## CuGe2P3 (space group Imm2)
MS2 results
density of states within about 0.2 eV of the Fermi energy: 0.037 states/eV per atom

## Sc4GeTe3 (space group Pm-3m), biaxially strained by +2% in the (001) plane
HSEsol results
density of states within about 0.2 eV of the Fermi energy: 0.314 states/eV per atom

## NbMoMgC (space group P-3m1), on the lattice of NbMoInC
r2SCAN+SOC results
density of states within about 0.2 eV of the Fermi energy: 0.610 states/eV per atom

## 2H-NbSe2 (space group P63/mmc)
rev-vdW-DF2 results
remark: doubtful: a label or description may not fit the structure that was computed
density of states within about 0.2 eV of the Fermi energy: 0.970 states/eV per atom
G_Hill: 20.91 GPa
polycrystalline Young's modulus (Hill): 54.44 GPa
C11: 141.3 GPa
C12: 48.59 GPa
C13: 11.61 GPa
measured: C11 106 GPa, C12 14 GPa, C13 31 GPa

## Rh5Co (space group P-3m1), biaxially strained by +0.5% in the (0001) plane
PBEsol results
density of states within about 0.2 eV of the Fermi energy: 1.295 states/eV per atom
spin polarisation in the vicinity of the Fermi level: -7.19 %
largest atomic spin magnetic moment: 1.686 Bohr magnetons
MAE per unit volume (positive for easy-axis anisotropy): 0.231 MJ/m³
orbital moment m_orb of the most strongly magnetic element: 0.098 Bohr magnetons
strain energy per atom: 1.145 meV per atom

## Ta3W3Cr2 (space group Immm), on the lattice of Ta3W3Mo2
r2SCAN results
density of states within about 0.2 eV of the Fermi energy: 0.603 states/eV per atom

## zinc germanium nitride (space group R-3m)
rSCAN results
density of states within about 0.2 eV of the Fermi energy: 0.126 states/eV per atom

## TlCuO2 (space group P6_3/mmc)
PBEsol results
remark: doubtful: the average over energy may be far from the value at the Fermi level itself, and can even change the other way
density of states within about 0.2 eV of the Fermi energy: 0.685 states/eV per atom